Simulation summary

formula  symmetry  system  functional  computed Eg (direct) [eV]  observed
trigonal SrBi2O6  P-31m  -  HSE06@PBE  2.889  -
trigonal Lu2YSc3O9  P3m1  lattice parameters set to La2YSc3O9 values  HSE  5.250  -
hexagonal K3Bi  P63/mmc  -  PBE0  1.078  -
γ-CuBr  F-43m  +2% biaxial strain in the (111) plane  GW (G0W0@PBE)  1.184  unstrained CuBr (F-43m): band gap = 3.0 eV (approximate)